| crystal | symmetry | system | theory | remark | result |
|---|---|---|---|---|---|
| HgZn5Te6 | Cm | -2% biaxial strain in the (100) plane | PET-MAD-S 1.6+D3(BJ) (machine-learned potential) | - | E(ε) − E(0) 7.385 meV atom⁻¹; mean in-plane stress (negative in compression) -2.043 GPa |
| Ba2ZrTiO6 | Pmm2 | -0.75% uniaxial strain along [001] | PET-MAD-S 1.6 (machine-learned potential) | - | E(ε) − E(0) 0.477 meV atom⁻¹; stress along the uniaxial loading direction (positive for tension) -1.486 GPa |
| Ga2SeS | P-6m2 | -2.4% strain along [1-100], no Poisson relaxation | MACE-MPA-0+D3(BJ) (machine-learned potential) | - | E(ε) − E(0) 4.740 meV atom⁻¹; stress along the uniaxial loading direction (positive for tension) -2.752 GPa |
| Hf2ZrTiO8 | Cmm2 | -1% uniaxial strain along [100] | PET-MAD-S 1.6 (machine-learned potential) | - | E(ε) − E(0) 1.479 meV atom⁻¹; stress along the uniaxial loading direction (positive for tension) -3.938 GPa |
| TiSn2S5Se | P3m1 | +1.5% axial strain in the [0001] direction | LDA | - | E(ε) − E(0) 0.468 meV atom⁻¹; stress along the uniaxial loading direction (positive for tension) 0.450 GPa |
| CoNiGeSi | Pmm2 | +2.4% biaxial strain in (010), no Poisson relaxation | PET-OMat-S (machine-learned potential) | doubtful: it relaxed to a cell whose proportions differ from the given one's by over 8% | E(ε) − E(0) 14.94 meV atom⁻¹; mean in-plane stress (negative in compression) 7.745 GPa |
| Cu2ZnSnSe4 | I-42m | +0.8% axial strain in the [100] direction | PET-MAD-S 1.6+D3(BJ) (machine-learned potential) | - | E(ε) − E(0) 0.194 meV atom⁻¹; stress along the uniaxial loading direction (positive for tension) 0.331 GPa |
| SnSi3CGe3 | Pmm2 | -3.6% biaxial strain in (001), no Poisson relaxation | PET-OMAD-S (machine-learned potential) | - | E(ε) − E(0) 32.77 meV atom⁻¹; mean in-plane stress (negative in compression) -8.231 GPa |
| Sb4SeTe5 | P1 | -0.5% (010) biaxial strain | PBE+D3(BJ) | doubtful: it relaxed to a cell whose proportions differ from the given one's by over 8% | E(ε) − E(0) 0.261 meV atom⁻¹; mean in-plane stress (negative in compression) -0.283 GPa |
| monoclinic InGaO3 | C2/m | +1.5% biaxial strain in the (010) plane | PBEsol | - | E(ε) − E(0) 4.014 meV atom⁻¹; mean in-plane stress (negative in compression) 3.728 GPa |
| SiO2 | P212121 | +0.75% biaxial strain in the (100) plane | PET-OMAD-S (machine-learned potential) | - | E(ε) − E(0) 0.243 meV atom⁻¹; mean in-plane stress (negative in compression) 0.329 GPa |
| Ti3MoCN | Imm2 | -1.5% axial strain in the [010] direction | CHGNet 0.3.0 (machine-learned potential) | - | E(ε) − E(0) 2.050 meV atom⁻¹; stress along the uniaxial loading direction (positive for tension) -3.680 GPa |
| WMoS2Se2 | Pm | +3% axial strain in the [100] direction | PBE+D3(BJ) | - | E(ε) − E(0) 9.849 meV atom⁻¹; stress along the uniaxial loading direction (positive for tension) 5.580 GPa |
| In2NAs | Pmn21 | +3.6% biaxial strain in the (001) plane, other dimensions held | PBE | doubtful | E(ε) − E(0) 25.52 meV atom⁻¹ |
| Sn2Si3Ge5 | Imm2 | -1% (001) biaxial strain | PET-OMAD-S (machine-learned potential) | - | E(ε) − E(0) 1.357 meV atom⁻¹; mean in-plane stress (negative in compression) -0.943 GPa |
| HfZrNb2O8 | Pmm2 | +1% (001) biaxial strain | PW91 | - | E(ε) − E(0) 3.904 meV atom⁻¹; mean in-plane stress (negative in compression) 5.259 GPa |
| NaLiCu2O4 | P-1 | +0.5% (010) biaxial strain | PBE | - | E(ε) − E(0) 0.101 meV atom⁻¹; mean in-plane stress (negative in compression) 0.567 GPa |
| wurtzite GaN | P63mc | +3% biaxial strain in (0001), no Poisson relaxation | PET-OMAD-S (machine-learned potential) | - | E(ε) − E(0) 26.74 meV atom⁻¹; mean in-plane stress (negative in compression) 11.69 GPa |
| Pb4SeTe3 | R-3m | +3% uniaxial strain along [11-20], other dimensions held | rev-vdW-DF2 | - | E(ε) − E(0) 6.502 meV atom⁻¹; stress along the uniaxial loading direction (positive for tension) 1.965 GPa |
| NiAgIn | P3m1 | +2% axial strain in the [1-100] direction | CHGNet 0.3.0 (machine-learned potential) | - | E(ε) − E(0) -1.024 meV atom⁻¹; stress along the uniaxial loading direction (positive for tension) -0.998 GPa |
| BaSrTiZrO6 | F-43m | -2.4% biaxial strain in the (001) plane | rigid-ion Morse (force field) | - | E(ε) − E(0) 15.56 meV atom⁻¹; mean in-plane stress (negative in compression) -8.130 GPa |
| Y3Sc3InN7 | R3m | +0.75% biaxial strain in the (0001) plane | PBEsol | - | E(ε) − E(0) 1.792 meV atom⁻¹; mean in-plane stress (negative in compression) 3.031 GPa |
| Mo6IrPt | Pm-3 | +2.25% shear deformation between [110] and [001] | PET-OMat-S (machine-learned potential) | - | E(ε) − E(0) 1.560 meV atom⁻¹; shear stress component 1.453 GPa |
| Al4SnO8 | C2/m | -1.5% (001) biaxial strain | SevenNet-0 (machine-learned potential) | - | E(ε) − E(0) 4.919 meV atom⁻¹; mean in-plane stress (negative in compression) -4.830 GPa |
| MgScGe2 | Amm2 | -0.8% biaxial strain in the (001) plane | PET-OMAD-S (machine-learned potential) | - | E(ε) − E(0) 1.242 meV atom⁻¹; mean in-plane stress (negative in compression) -1.360 GPa |
| InGa5P3As3 | Pm | +3% strain along [001], no Poisson relaxation | GFN1-xTB (tight binding) | - | E(ε) − E(0) 7.307 meV atom⁻¹; stress along the uniaxial loading direction (positive for tension) 3.236 GPa |
| 4H-Ag | P63/mmc | +1.2% biaxial strain in the (0001) plane | PET-OMat-S (machine-learned potential) | - | E(ε) − E(0) 2.048 meV atom⁻¹; mean in-plane stress (negative in compression) 1.417 GPa |
| Ga2Al2GeO8 | Cm | +1.6% biaxial strain in (001), no Poisson relaxation | PBE | - | E(ε) − E(0) 6.229 meV atom⁻¹; mean in-plane stress (negative in compression) 6.038 GPa |
| GeSiO4 | P21/c | -1.2% (010) biaxial strain | rigid-ion Morse (force field) | - | E(ε) − E(0) 4.666 meV atom⁻¹; mean in-plane stress (negative in compression) -7.114 GPa |
| monoclinic BaBiO3 | C2/m | +2% (100) biaxial strain | r²SCAN+D4 | - | E(ε) − E(0) 9.833 meV atom⁻¹; mean in-plane stress (negative in compression) 4.877 GPa |
| Hf2N | P42/mnm | +1.5% biaxial strain in the (001) plane | PET-MAD-S 1.6 (machine-learned potential) | - | E(ε) − E(0) 8.265 meV atom⁻¹; mean in-plane stress (negative in compression) 5.651 GPa |
| Co4GeSi3 | R3 | +1.5% (0001) biaxial strain | r2SCAN | - | E(ε) − E(0) 6.232 meV atom⁻¹; mean in-plane stress (negative in compression) 6.035 GPa |